DFT results

According to LDA, La3LuTe2SeS in Pm (remark: doubtful: it includes the strain energy of another functional's geometry) has a mixing energy relative to La4Te2SeS and Lu4Te2SeS in the P2/m structure of 13.80 meV atom⁻¹.